Formula, Symmetry, Case, Method, Remark, Defect formation energy [eV]
HfMoN2, P-6m2, "neutral Hf interstitial, 32-atom cell, from the pure elements", HSE06, doubtful: it includes the strain energy of another functional's geometry, 3.68
Y8GaGe3Te4, "R-3m, no. 166", "neutral antisite Te on the Y sublattice (next to 3 Ge and 3 Te), 32-atom cell, from the pure elements", PBEsol, -, 2.49
MgZr3Ti2, P4/mmm, "neutral Zr-on-Mg antisite, 24-atom cell, from the pure elements", r2SCAN, -, 0.84
ZrPdAs, "P31m, no. 157", "neutral antisite As on the Pd sublattice, 27-atom cell, from the pure elements", r2SCAN, -, 1.48
TiMo3Se3Te5, P1, "neutral Te vacancy (site 1 of 5), 24-atom cell, from the pure elements", r2SCAN, doubtful: it includes the strain energy of another functional's geometry, 2.76
Cd4Hg2S5Se, "P3m1, no. 156", "neutral Ne at an interstitial site, 36-atom cell, from the pure elements", PBEsol, -, 0.72
Ag4Al3, "R3m, no. 160", "neutral Ag self-interstitial, 28-atom cell, Al-rich", PBEsol, -, 3.92
ordered Ga0.8Al0.2P0.8As0.2, "I-4m2, no. 119", "neutral antisite Al on the As sublattice, 50-atom cell, from the pure elements", PBEsol, -, 2.87
ordered Sc0.875Al0.125N, "P2/m, no. 10", "neutral N monovacancy (site 1 of 4), 32-atom cell, from the pure elements", HSE06, doubtful: it includes the strain energy of another functional's geometry, 3.99
HgZn7S8, Cm, "neutral S vacancy (site 1 of 8), 32-atom cell, from the pure elements", r²SCAN+D3(BJ)-ATM+SOC, doubtful: it includes the strain energy of another functional's geometry, 4.41
Nb2In, "I4/mmm, no. 139", "neutral In monovacancy, 27-atom cell, Nb-rich", PBEsol, -, 3.29
alpha-Y2NCl3, -, "neutral Cl monovacancy (3-fold site), 24-atom cell, from the pure elements", PET-OMat-S (machine-learned potential), -, 3.81
Zr3Ti2Pt3, "P6_3/mcm, no. 193", "neutral Pt monovacancy, 32-atom cell, from the pure elements", r²SCAN+D3(BJ)-ATM, -, 4.55
ScInGaN3, "C2, no. 5", "neutral N monovacancy (site 3 of 3), 36-atom cell, from the pure elements", PBEsol, -, 2.63
Ni2AuCu, "I-4m2, no. 119", "neutral Ni monovacancy (site 1 of 2), 32-atom cell, from the pure elements", r2SCAN, -, 0.56
HfFe4Al, "F-43m, no. 216", "neutral Fe monovacancy, 24-atom cell, from the pure elements", SCAN+rVV10, doubtful: it includes the strain energy of another functional's geometry, 2.38
Pd6InSb, P4/mmm, "neutral Pd vacancy (site 2 of 2), 32-atom cell, from the pure elements", r2SCAN, -, 1.14
Ga3N2As, "P6_3mc, no. 186", "neutral Ga monovacancy (next to 3 N), 48-atom cell, from the pure elements", optB86b-vdW, doubtful: it includes the strain energy of another functional's geometry, 1.09
Mg2CdZnSe4, Cm, "neutral Se vacancy (next to 1 Cd, 2 Mg and 1 Zn), 32-atom cell, from the pure elements", LDA, doubtful: it includes the strain energy of another functional's geometry, 3.50
IrPdGe2, "Pmn2_1, no. 31", "neutral antisite Ge on the Pd sublattice, 32-atom cell, from the pure elements", PET-MAD-S 1.6 (machine-learned potential), -, 2.42
CoTeBr, "C2/m, no. 12", "neutral Co self-interstitial, 36-atom cell, from the pure elements", rVV10, doubtful, 1.48
TiCo4Cu, "F-43m, no. 216", "neutral Cu monovacancy, 24-atom cell, from the pure elements", r2SCAN, doubtful, 1.86
PdAu2Al6, "C2/m, no. 12", "neutral Al monovacancy (next to 6 Al, 2 Au and 2 Pd), 45-atom cell, from the pure elements", optB88-vdW, doubtful: it includes the strain energy of another functional's geometry, 1.86
Zn3Al2Te6, "R3, no. 146", "neutral Zn self-interstitial, 33-atom cell, from the pure elements", HSE06, doubtful: it includes the strain energy of another functional's geometry, 1.28